Computed values

CaHgTi2O6 [P4_2/nmc, No. 137] was studied in Meep, on r2SCAN with the gap of HSE06, where its flat-lens zone efficiency η under 633 nm illumination equals 60 %.